First-principles data

At the r2SCAN level, NASICON-type CaHf4(PO4)6 (T/K = 300) shows a κph with boundary scattering for 100 nm grains of 1.2 W/m·K and a heat-capacity-weighted anharmonic linewidth-to-frequency ratio in percent of 3.2.

At the r2SCAN level, ferroelectric KH2PO4 (T/K = 300) shows a κph with boundary scattering for 100 nm grains of 1.8 W/m·K, a thermal diffusivity α (lattice only) of 1.1 mm²/s and a heat-capacity-weighted anharmonic linewidth-to-frequency ratio in percent of 3.1.

At the r2SCAN level, Lu3Ga5O12 garnet (T/K = 300) shows a κph with boundary scattering for 100 nm grains of 2.9 W/m·K, a CV/V of 2.80 MJ/(m³ K), a heat-capacity-weighted anharmonic linewidth-to-frequency ratio in percent of 2.0 and a cubic force at classical thermal amplitudes (% of harmonic) of 15.